Within HSE06, Ti substituting for Al (site 1 of 3) in GaAl3Sb4 (Cc) (1 in 12) is found to have a net spin moment of the cell of 1 μB and a largest spin moment on one atom of 0.982 μB.

Within r2SCAN, Ni replacing N (Ni_N) in PtN2 (platinum dinitride) (Pa-3, cubic) (sublattice concentration 1/16) is found to have a net spin moment of the cell of 1 μB and a largest spin moment on one atom of 0.577 μB.